First-principles data

Ca$_{3}$Sn$_{2}$O$_{7}$ in Cmc2$_{1}$, n-type conduction by HSE06+SOC → S at carrier concentration 1e+18 cm⁻³ and T = 600 K -476 uV/K, S at carrier concentration 1e+19 cm⁻³ and T = 600 K -281 uV/K, S at carrier concentration 1e+20 cm⁻³ and T = 600 K -112 uV/K
Cd4ZnO5 in I4 by DFT-r2SCAN → centroid of the phonon DOS 233 cm-1, Debye temperature Θ$_{D}$ based on the mean phonon frequency ⟨ω⟩ 446 K, largest gap in the phonon spectrum 0 cm-1, zero-point energy correction 43.3 meV atom⁻¹, specific heat c$_{v}$ at 298 K 0.370 J/g·K